| Crystal | Symmetry | Functional | Elastic Debye temperature [K] |
|---|---|---|---|
| cubic CaSn₃Te₄ | Pm3̄m, #221 | r²SCAN | 220.5 |
| orthorhombic Mo₄AlPt₃ | Amm2, #38 | PBEsol | 371.6 |
| monoclinic Sc₆Tl₂InS₃ | C2/m, #12 | PBEsol | 330.5 |
| YCuPdIn | F-43m | PBEsol | 234.8 |
| orthorhombic Pd₄Al₃ | Immm, #71 | PET-OMAD-S (machine-learned potential) | 319.9 |
| Cs2SeCl4Br2 | I4/mmm | HSE06 | 123.3 |
| orthorhombic Mo₃Nb | Cmcm, #63 | PBEsol | 441.9 |
| orthorhombic Pb₃CdTe₃S | Pmmm, #47 | SevenNet-l3i5 (machine-learned potential) | 173.0 |
| monoclinic Lu₂S₂O₆ClF | Pm, #6 | SevenNet-0 (machine-learned potential) | 268.5 |
| monoclinic Ir₂Au₅ | C2/m, #12 | PBEsol | 193.8 |
| orthorhombic CuRh₂Al₄ | Cmmm, #65 | PBEsol | 468.4 |
| tetragonal ordered Zn₂Sn₀.₅Si₀.₅O₄ | I4̄, #82 | PBEsol | 357.8 |
| orthorhombic Ti₃VC₂N₂ | Cmmm, #65 | PBEsol | 977.4 |
| rhombohedral Sc₄In₂AlN₇ | R3m, #160 | PBEsol | 704.5 |
| cubic ordered Ba₃Sn₀.₅Ge₀.₅O | Fm3̄m, #225 | PBEsol | 231.3 |
| tetragonal CaLaZn | I4mm, #107 | PBEsol | 229.3 |